Computed values

Q: What does r2SCAN give for Pb_{Ge} in GaGeMn (space group P4/nmm, tetragonal) (25% Pb substitution)?
A: The lattice constant a is 4.180 Å, the lattice constant c is 5.994 Å, the mean distance from the doped site to its 9 nearest neighbours is 2.858 Å and the change in volume per atom is 10.23 %.

Q: What does PBEsol give for BaSr3Zn3F14 (space group P31m)?
A: The formation energy is -3.22 eV per atom.

Task: estimate the HSEsol result for NiSbTe (space group P213).
Answer: calculated band gap 0.00 eV

Task: estimate the PET-OMAD-S+D3(BJ) (machine-learned potential) result for Al2Se5 (space group C2/m, monoclinic).
Answer: shear modulus (Hill average) 19.69 GPa, Young's modulus (Hill average) 48.69 GPa and Poisson's ratio (Hill average) 0.236

Task: estimate the r2SCAN+rVV10 result for the (010) surface of Pb3SnS4 (space group P21/m) (10.3 Å film).
Answer: electron affinity 3.66 eV

Task: estimate the HSE06 result for Cu12Nb2Ti (space group I4/m, tetragonal).
Answer: density of states within about 0.4 eV of the Fermi level 0.442 states/eV per atom

Task: estimate the r2SCAN+D3(BJ) result for Ga3Mg2Pd (10-10) (space group P63/mmc, hexagonal) (d_slab = 4.5 Å) (remark: doubtful).
Answer: density of states within about 0.2 eV of the Fermi level 0.452 states/eV per atom

Task: estimate the PBEsol result for Au substituting for Cu in MgCu2SbS4 (space group I-42m) (1 in 8).
Answer: substitution energy 0.69 eV

Q: What does SG4 give for Ag2V3S6Te (space group P-62m) (remark: doubtful: it includes the strain energy of another functional's geometry)?
A: The formation energy is -0.78 eV per atom.

Task: estimate the PBEsol result for Pt_{Ru} (next to 3 Sb and 6 U) in RuSbU (space group P-62m, hexagonal) (1 out of 9).
Answer: density of states within about 0.4 eV of the Fermi level 1.974 states/eV per atom, spin polarisation near the Fermi level 70.70 %, net spin moment of the cell 20.15 μB and largest spin moment on one atom 1.935 μB

Q: What does HSE06 give for In_{N}⁰ in In2Mg6N (space group Fm-3m, cubic) (cell size N_atoms = 72)?
A: The density of states within about 0.4 eV of the Fermi level is 0.342 states/eV per atom.

Q: What does PBEsol give for the (100) surface of YPd2Au8 (space group C2/m) (14.4 Å film)?
A: The surface energy is 1.34 J/m².

Task: estimate the r2SCAN+rVV10 result for S4TaW (space group Pmma, orthorhombic).
Answer: formation energy -1.12 eV per atom

Q: What does PBEsol give for Au3Pd4Sn (100) (space group I4/mmm, tetragonal) (d_slab = 6.3 Å)?
A: The work function is 5.04 eV.

Q: What does HSE06 give for IrLaO6Sb (space group P312, trigonal)?
A: The largest spin moment on one atom is 0.754 μB.

Q: What does SG4 give for B2CCeCoIr (space group F222, orthorhombic)?
A: The volume is 11.6 Å³ per atom.

Task: estimate the PBEsol result for La2PtSn2 (space group C2/m).
Answer: formation energy -0.97 eV per atom

Task: estimate the HISS result for V_{Ni}⁰ in a sheet of NiSTe (cell size N_atoms = 36).
Answer: calculated gap between filled and empty levels 0.134 eV

Q: What does rev-vdW-DF2 give for CsRhSe2 (11-20) (space group P-3m1, trigonal) (d_slab = 7.7 Å)?
A: The calculated band gap is 0.39 eV.

Q: What does HSE06 give for BiLi9Sb2 (space group Immm, orthorhombic)?
A: The formation energy is -0.70 eV per atom.

Task: estimate the PBEsol result for Sb_{W} in CaWO4 (calcium tungstate) (space group C2/c, monoclinic) (1 out of 4) (remark: doubtful: it relaxed to a cell whose proportions differ from the given one's by over 8%).
Answer: calculated widest gap near the Fermi level 3.637 eV and calculated gap between filled and empty levels 0.000 eV

In the lab, undoped As2SSe2 (amorphous) shows an optical gap of 1.62 eV (298 K, glass; edge at 15% transmission, 0.178 cm thick (absorption about 8 cm-1), optical transmission).
Task: estimate the rVV10 result for Sb_{As} (6-fold site) in As2SSe2 (space group C2/m, monoclinic) (1 out of 12).
Answer: calculated widest gap near the Fermi level 0.480 eV and calculated gap between filled and empty levels 0.480 eV

Q: What does HSEsol give for In_{Mg} in Cu2Ga2MgSr (space group C2/m, monoclinic) (1 out of 4)?
A: The density of states within about 0.4 eV of the Fermi level is 0.324 states/eV per atom.

Q: What does optB88-vdW give for Al4Cu2Ti3 (001) (space group C2/m, monoclinic) (d_slab = 20.3 Å)?
A: The work function is 4.45 eV.

Q: What does r2SCAN+rVV10 give for Pb3Se2SnTe2 (space group P4mm, tetragonal)?
A: The lattice constant a is 4.439 Å and the lattice constant c is 12.80 Å.

Q: What does PBEsol give for Ag3BaIn (space group I4mm, tetragonal)?
A: The formation energy is -0.20 eV per atom.

Task: estimate the HSE06 result for Al5InSb6 (space group Pm, monoclinic).
Answer: calculated widest gap near the Fermi level 1.651 eV and calculated gap between filled and empty levels 1.651 eV

Task: estimate the MACE-MPA-0 (machine-learned potential) result for Ni_{Cu} in Cu4InSc (space group F-43m, cubic) (1 out of 16).
Answer: substitution energy -0.26 eV

Task: estimate the r2SCAN+SOC result for Nb5PtRu6 (001) (space group Immm, orthorhombic) (d_slab = 6.3 Å) (remark: doubtful: it includes the strain energy of another functional's geometry).
Answer: surface energy 2.72 J/m²

Task: estimate the PBEsol result for Rh3TaTi2 (space group P4/mmm, tetragonal) (remark: without LO-TO splitting).
Answer: highest zone-center phonon frequency 284 cm⁻¹

Task: estimate the r2SCAN+SOC result for the (100) surface of Ca3RhCu (space group Pmmn) (12.6 Å film) (remark: doubtful: it includes the strain energy of another functional's geometry).
Answer: surface energy 0.88 J/m²

In the lab, undoped Zn2SiO4 (willemite, R-3) shows a band gap of 5.4 eV.
Task: estimate the RS-DDH+SOC result for Mg substituting for Zn (site 3 of 3) in Zn2SiO4-V (space group Imma) (1 in 8).
Answer: calculated widest gap near the Fermi level 5.468 eV and calculated gap between filled and empty levels 5.468 eV